Computed values

| compound | space group | system | functional | remark | result |
|---|---|---|---|---|---|
| AlTi₆SiC₄ | P-6m2 | -1% uniaxial deformation along [11-20] | PBE | - | electronic density of states near the Fermi level (within about 0.4 eV) 0.323 states/eV per atom; strain energy 1.343 meV/atom; axial stress under uniaxial loading (tensile positive) -3.303 GPa |
| TeSe3 | P4/mmm | - | PBEsol | - | electronic density of states near the Fermi level (within about 0.4 eV) 0.549 states/eV per atom; relative energy vs. Cmmm ordering 44.80 meV/atom |
| PbSi₇C₄Ge₄ | P3m1 | - | PBE | - | electronic density of states near the Fermi level (within about 0.4 eV) 0.152 states/eV per atom |
| In | Im-3m | - | revPBE | - | electronic density of states near the Fermi level (within about 0.4 eV) 0.476 states/eV per atom |
| Ti₂Zr₃HfN₆ | P-3m1 | uniaxial strain ∥ [11-20]: +3%, transverse dimensions constant | PBE | - | electronic density of states near the Fermi level (within about 0.4 eV) 0.354 states/eV per atom |
| Fe₂CaS₄ | I4₁/amd | at 3 gigapascals | PBE | doubtful: the average over energy may be far from the value at the Fermi level itself, and can even change the other way | electronic density of states near the Fermi level (within about 0.4 eV) 0.574 states/eV per atom |
| VSi5C6 | P3m1 | no spin | LDA | - | electronic density of states near the Fermi level (within about 0.4 eV) 0.184 states/eV per atom |
| MoV₂TiN₄ | P3m1 | P3m1 ordering, 9% unlike pairs | PBE | - | electronic density of states near the Fermi level (within about 0.4 eV) 0.400 states/eV per atom |
| NbTaTiO₆ | C2/m | - | r2SCAN | - | electronic density of states near the Fermi level (within about 0.4 eV) 0.264 states/eV per atom |
| Sn6C5Ge | P3m1 | - | r²SCAN+rVV10 | - | electronic density of states near the Fermi level (within about 0.4 eV) 0.117 states/eV per atom |
| NiFe₃Li₄O₈ | R-3m | -3.6% biaxial strain parallel to (0001) | PBEsol | - | electronic density of states near the Fermi level (within about 0.4 eV) 0.593 states/eV per atom; spin polarization P close to the Fermi level -58.50 %; average in-plane normal stress (+ tensile, − compressive) -13.70 GPa |
| Mn6FeNi7 | P4/mmm | -3% biaxial strain in the (001) plane | PBE | - | electronic density of states near the Fermi level (within about 0.4 eV) 0.812 states/eV per atom; spin polarization P close to the Fermi level -49.52 %; highest spin magnetic moment among all atomic sites 3.530 μB; average in-plane normal stress (+ tensile, − compressive) 0.160 GPa |
| Mn₄BaO₈ | R-3m | with the lattice vectors of CaMn₄O₈ | PBEsol | - | electronic density of states near the Fermi level (within about 0.4 eV) 0.399 states/eV per atom; spin polarization P close to the Fermi level -99.66 %; highest spin magnetic moment among all atomic sites 2.414 μB |
| Al₅Cu₆ | C2/c | +1% biaxial strain parallel to (001) | r2SCAN | - | electronic density of states near the Fermi level (within about 0.4 eV) 0.320 states/eV per atom |
| Cd₂Co | Fddd | - | RPBE | - | electronic density of states near the Fermi level (within about 0.4 eV) 0.725 states/eV per atom; spin polarization P close to the Fermi level -47.66 %; highest spin magnetic moment among all atomic sites 1.344 μB |
| W₂Nb₂S₅Se₃ | P3m1 | - | rSCAN | doubtful | electronic density of states near the Fermi level (within about 0.4 eV) 0.356 states/eV per atom |
| PbAlAu₂O₄ | P-6m2 | - | r2SCAN | - | electronic density of states near the Fermi level (within about 0.4 eV) 0.249 states/eV per atom |
| ThCr2Si2-type BaCo2As2 | I4/mmm | spins ferromagnetic | PBEsol | - | electronic density of states near the Fermi level (within about 0.4 eV) 0.798 states/eV per atom; spin polarization P close to the Fermi level 16.31 %; highest spin magnetic moment among all atomic sites 0.484 μB |
| HfTi7Si8 | Pm | -2.4% uniaxial strain along [100], other dimensions held | r2SCAN | - | electronic density of states near the Fermi level (within about 0.4 eV) 0.344 states/eV per atom; strain energy 8.891 meV/atom; axial stress under uniaxial loading (tensile positive) -8.156 GPa |
| Pt₃TiSSe₇ | P3m1 | - | r²SCAN+D3(BJ)-ATM | - | electronic density of states near the Fermi level (within about 0.4 eV) 0.240 states/eV per atom; spin polarization P close to the Fermi level 19.98 %; highest spin magnetic moment among all atomic sites 0.155 μB |
| Co₃FeS₈ | R-3 | +2% biaxial strain parallel to (0001) | PBE | - | electronic density of states near the Fermi level (within about 0.4 eV) 0.440 states/eV per atom; spin polarization P close to the Fermi level 58.43 %; highest spin magnetic moment among all atomic sites 0.880 μB; strain energy 8.083 meV/atom; average in-plane normal stress (+ tensile, − compressive) 4.672 GPa |
| CuInS | Cmme | - | PBE | - | electronic density of states near the Fermi level (within about 0.4 eV) 0.205 states/eV per atom |
| Ta₄Sn₄C₅Ge₃ | P3m1 | - | rev-vdW-DF2 | - | electronic density of states near the Fermi level (within about 0.4 eV) 0.553 states/eV per atom |
| TiTaNbAl9 | Fmm2 | +3% shear strain between [001] and [010] | WC | - | electronic density of states near the Fermi level (within about 0.4 eV) 0.270 states/eV per atom |
| Cu₄Mg₂S₃Se₃ | P3m1 | - | PBEsol | - | electronic density of states near the Fermi level (within about 0.4 eV) 0.667 states/eV per atom |
| TiW2NbO8 | P2/m | +3% biaxial strain in the (010) plane, other dimensions held | PBEsol | - | electronic density of states near the Fermi level (within about 0.4 eV) 0.489 states/eV per atom; strain energy 34.86 meV/atom; average in-plane normal stress (+ tensile, − compressive) 16.01 GPa |
| NiSb3 | Im-3 | - | optB86b-vdW | - | electronic density of states near the Fermi level (within about 0.4 eV) 0.512 states/eV per atom |
| Cd3Mn2Te5 | R-3m | spins ferromagnetic | r2SCAN | - | electronic density of states near the Fermi level (within about 0.4 eV) 0.230 states/eV per atom; spin polarization P close to the Fermi level 55.50 %; highest spin magnetic moment among all atomic sites 4.386 μB |
| CuRh | Cm | - | LDA | - | electronic density of states near the Fermi level (within about 0.4 eV) 1.069 states/eV per atom |
| NiPtFeMn | P4mm | +3% biaxial strain parallel to (100) | PBEsol | - | electronic density of states near the Fermi level (within about 0.4 eV) 0.898 states/eV per atom; highest spin magnetic moment among all atomic sites 3.188 μB |
| VCo3Si8 | Cmmm | - | PBEsol | - | electronic density of states near the Fermi level (within about 0.4 eV) 0.498 states/eV per atom |
| MnCdSe₂ | R-3m | +1.5% uniaxial deformation along [0001] | PBE | - | electronic density of states near the Fermi level (within about 0.4 eV) 0.156 states/eV per atom; highest spin magnetic moment among all atomic sites 4.253 μB; strain energy 1.188 meV/atom; axial stress under uniaxial loading (tensile positive) 1.106 GPa |